DFT results

Compound	Symmetry	Case	Functional	Remark	Result
Bi₂FeZr₆	P31m	neutral Zr antisite on the Bi site, 27-atom cell	PBEsol	-	DOS within ~0.4 eV of EF 1.039 states/eV per atom
Ir₇Mn₄Ge₆	Im-3m	Mg-on-Mn substitution, 1 in 8	r²SCAN+rVV10	not the ground state	DOS within ~0.4 eV of EF 0.423 states/eV per atom; degree of spin polarisation around EF 27.62 %; total magnetic moment per cell 32.36 Bohr magnetons; largest local spin magnetic moment μ_spin 4.252 Bohr magnetons
Sn₂In₇	P-31m	neutral In-site vacancy (next to 6 In and 6 Sn), 27-atom cell	HSE06	-	DOS within ~0.4 eV of EF 0.434 states/eV per atom
Ti2TaMoSi4	Pmm2	neutral Mo-on-Ti antisite (next to 4 Mo, 6 Si and 2 Ti), 32-atom cell	WC	-	DOS within ~0.4 eV of EF 0.552 states/eV per atom
TaSi2	P3212	Mo substituting for Si, 1 in 18	r2SCAN	-	DOS within ~0.4 eV of EF 0.328 states/eV per atom
Ni₁₂FeMn₃	Cmmm	neutral Mn-site vacancy (site 1 of 2), 32-atom cell	PBEsol	-	DOS within ~0.4 eV of EF 1.130 states/eV per atom; degree of spin polarisation around EF -3.22 %; total magnetic moment per cell 34.28 Bohr magnetons; largest local spin magnetic moment μ_spin 3.128 Bohr magnetons
NiPt₂Co₅	R3m	Cu-on-Co substitution (site 3 of 5), 5% Cu	PBEsol	-	DOS within ~0.4 eV of EF 1.175 states/eV per atom; degree of spin polarisation around EF -60.27 %; total magnetic moment per cell 37.02 Bohr magnetons; largest local spin magnetic moment μ_spin 1.826 Bohr magnetons
Ru₅WSi₄	P4/mmm	neutral Ru antisite on the W site, 40-atom cell	r2SCAN	-	DOS within ~0.4 eV of EF 0.255 states/eV per atom